SrNi₄Bi₁₂ [Im3̄, #204] / r²SCAN+rVV10 / wavelength (dip in reflectance): 500 nm / reflectance (dip in reflectance): 59 %